Computed values

formula & space group & functional & mean density of states in a window of roughly ±0.4 eV centred on EF [states/eV per atom] & largest single-site spin moment (m_max) [μB] \\
\hline
IrMnPt2 & P4/mmm, #123 & mBEEF & 0.742 & 3.860 \\